trigonal Zr5Te6 (space group #164), K atom occupying a Zr lattice site (KZr) (site 1 of 4), 1/15 substitution by r2SCAN → a-axis length 12.21 angstrom, lattice constant c 6.931 angstrom, mean dopant-site bond length (CN = 6) 3.163 angstrom, per-atom volume change ΔV/V_0 3.490 %
IrPTe (space group P21/c) by r2SCAN → a-axis length 6.306 angstrom, unit cell dimension b 6.063 angstrom, lattice constant c 6.249 angstrom
hexagonal Ti3GaN2 (space group #194), O atom occupying a N lattice site (ON), 1/16 substitution by r2SCAN → a-axis length 2.990 angstrom, lattice constant c 18.20 angstrom, mean dopant-site bond length (CN = 6) 2.155 angstrom, per-atom volume change ΔV/V_0 -0.083 %
Sn2MnTe4 (space group C2/m) by PBEsol → a-axis length 15.05 angstrom, unit cell dimension b 4.067 angstrom, lattice constant c 7.347 angstrom, density ρ 6.591 g/cc, avg. NN distance r_NN 2.811 angstrom, interaxial angle β in the conventional cell 115.9 degrees
LaCo4B (space group P6/mmm) by r2SCAN → a-axis length 5.159 angstrom, lattice constant c 6.714 angstrom; vs expt.: a = 5.172 Å (CeCo4B type, 298 K)
trigonal Ti3W3Al2C4 (space group #156) by r2SCAN → a-axis length 3.025 angstrom, lattice constant c 18.71 angstrom
monoclinic NbCo2Te3 (space group #11) by rVV10 → a-axis length 7.590 angstrom, unit cell dimension b 3.779 angstrom, lattice constant c 10.32 angstrom, density ρ 7.000 g/cc, avg. NN distance r_NN 2.586 angstrom, interaxial angle β in the conventional cell 108.0 degrees
rhombohedral Nb2Fe3Co (space group #166), Pd atom occupying a Co lattice site (PdCo), 1/4 substitution by r2SCAN → a-axis length 4.892 angstrom, lattice constant c 12.01 angstrom, mean dopant-site bond length (CN = 6) 2.522 angstrom, per-atom volume change ΔV/V_0 1.472 %